Computed values

| crystal | space group | method | formation energy [eV/atom] |
|---|---|---|---|
| WNi3Ru | Cm, monoclinic | r2SCAN | 0.02 |
| Mn4Fe2Pd2CoNi3 | I4mm | PBEsol | 0.03 |
| Co2Sn3 | P6_3/mmc, hexagonal | MACE-MPA-0 (machine-learned potential) | -0.03 |
| Hf2Au8Zn | Immm, orthorhombic | PBEsol | -0.37 |